First-principles data

crystal; space group; case; theory; remark; result
monoclinic TaNi₄Ga; C2/m, monoclinic; (010)-oriented surface, 3.9 Å film; DFT-r2SCAN; -; WF 4.7 eV
tetragonal TiRu₃RhAl₃; P4mm, tetragonal; -; DFT-r2SCAN; -; "a 3.015 angstrom; c-axis length 11.96 angstrom"
monoclinic BaHf₂O₅; C2/m, monoclinic; Pb at the Ba position (12-fold site), 1 in 6; DFT-r2SCAN; -; "calculated widest DOS gap near the Fermi level E_F 4.152 eV; calculated electronic gap between occupied and empty levels 4.152 eV"
tetragonal TaW₂Mo₂Si₁₀; I4/mmm, tetragonal; -; vdW-DF3-opt1; -; N(E) within ~0.4 eV of E_F 0.175 states/eV per atom
MnAu₂Zn; -; thin film exposing the (110) face, about 9 Å thick; GAM; -; net magnetization 1.1 μB per atom
Pb3S2Se; P21/m; (010) surface, 4.2 Å film; DFT-PBEsol; -; conduction band minimum below the vacuum level 3.2 eV
SrRh6Ge3Si; P-6m2; neutral C interstitial, 33-atom cell; DFT-HSE06; -; N(E) within ~0.4 eV of E_F 0.266 states/eV per atom
tetragonal CaLaYAg; P4mm, tetragonal; -; DFT-PBEsol; -; B_0 34 GPa
rhombohedral Ca₄MgTe₅; R3̄m, rhombohedral; (112̄0)-oriented surface, 6.6 Å film; DFT-HSE06; -; surface energy per unit area 0.7 J m-2
K6MnTe4; P63mc; Ga substituting for Mn, 1 in 4; DFT-r2SCAN; doubtful: the moment doesn't fit the electron count, so bands are partly filled on this k-mesh; "net spin magnetic moment per cell 15.5 μB; largest single-site spin moment (m_max) 4.523 μB"
tetragonal CaY₂Ru; P4/mmm, tetragonal; (110)-oriented surface, 7.2 Å film; rev-vdW-DF2; -; WF 3.3 eV
α-gallium nitride; -; Mo at the Ga position, 1 in 18; r2SCAN+rVV10; doubtful: the moment doesn't fit the electron count, so bands are partly filled on this k-mesh; "net spin magnetic moment per cell 1.518 μB; largest single-site spin moment (m_max) 0.899 μB"